Fe3Co2O5 (R-3m), under uniaxial strain of -1.5% in the [0001] direction by PET-OMat-S (machine-learned potential) (remark: doubtful: it relaxed to a cell whose proportions differ from the given one's by over 8%) -> energy relative to the unstrained cell 1.022 meV/atom, uniaxial stress, positive in tension -2.161 GPa
4H-Ge by SevenNet-0 (machine-learned potential) (remark: without LO-TO splitting) -> top optical phonon 202 cm⁻¹ [measured: Ge (diamond, Fd-3m): highest zone-centre phonon 300.6 cm⁻¹ (Raman)]
marcasite-type RuSb2 by PBEsol (remark: without LO-TO splitting) -> top optical phonon 249 cm⁻¹
InPbSi (P63/mmc) by r2SCAN -> density of states within about 0.2 eV of the Fermi level 0.503 states/eV per atom
GeTaNbO6 (P42nm) by PBE -> hole mass (harmonic mean over directions) 0.923 m_e
SmCrGe3 (P63/mmc) by WC -> density of states within about 0.2 eV of the Fermi level 2.104 states/eV per atom, spin polarisation near the Fermi level 87.48 %, largest spin moment on one atom 5.502 μB
RbBrF6 (R-3) by PBE0@PBE -> theoretical smallest direct gap 6.116 eV
VWN2 (P-3m1) by LDA -> elastic Debye temperature 725.0 K
Pb2Si (Imm2), under uniaxial strain of -1.5% in the [100] direction by r2SCAN -> lattice constant a 4.434 Å, lattice constant b 13.70 Å, lattice constant c 6.601 Å, density 7.331 g/cm³, mean distance to the nearest neighbour 2.741 Å, shortest distance from Pb to its first shell of neighbours 2.688 Å
NiCu (C2/m) by PBEsol -> net moment 0.1 μB per atom
WC-type TaC by PET-MAD-S 1.6 (machine-learned potential) -> lowest optical phonon at the zone centre (negative if imaginary) 430.1 cm⁻¹
Ti4CN (I-4m2), +0.5% isotropic strain within the (001) plane by GFN1-xTB (tight binding) -> energy relative to the unstrained cell 0.624 meV/atom, mean in-plane stress, positive in tension 1.402 GPa
KLiH2S2 (P-4m2), at 12 GPa by PBE+D3(BJ) -> mean electron mass 0.30 electron masses
Fe2SbBr (R-3m) by PBEsol -> density of states within about 0.2 eV of the Fermi level 1.366 states/eV per atom, mean Fermi velocity 2.020 10⁵ m/s, spin polarisation near the Fermi level -59.56 %, largest spin moment on one atom 2.392 μB
La3LuO6 (Cm) by BLYP+D3(BJ)-ATM -> energy of formation -3.7 eV per atom
CuPt-ordered In0.5Al0.5P (R3m), -4.5% isotropic strain within the (0001) plane by LDA -> energy relative to the unstrained cell 49.82 meV/atom, mean in-plane stress, positive in tension -8.238 GPa
PtPdSe2S2, sheet, +0.8% biaxial strain in its plane by AM05 -> energy relative to the unstrained cell 1.453 meV/atom, mean in-plane stress, positive in tension 1.078 N/m
Ta2O5 (Pmm2), (100) biaxial strain, ε_∥ = +3%, ε_⊥ = 0 by PBE (remark: doubtful) -> hole mass (harmonic mean over directions) 2.035 m_e
CuGaSe2 (P4/mmm) by MACE-MPA-0 (machine-learned potential) -> energy relative to the I-42d structure 262.4 meV/atom
Au6CSi2 (P-62m), pressure: 16 GPa by PBEsol -> change in volume -11.80 %
orthorhombic-I HfO2 by PBEsol -> energy relative to the P21/c structure 8.97 meV/atom
ordered Cd0.5Zn0.5S (P-4m2), (001) biaxial strain, ε_∥ = +2.25%, ε_⊥ = 0 by MACE-MPA-0 (machine-learned potential) -> energy relative to the unstrained cell 8.520 meV/atom, mean in-plane stress, positive in tension 2.483 GPa
In2NiAg (F-43m) by PBE -> energy of formation 0.2 eV per atom
Ba2ZrTiO6 (Fm-3m), +0.5% uniaxial strain along [110] by PBEsol -> density 6.257 g/cm³, mean distance to the nearest neighbour 2.169 Å, shortest distance from Ti to its first shell of neighbours 1.973 Å, longest distance from Ti to its first shell of neighbours 1.980 Å, mean transverse strain -0.123 %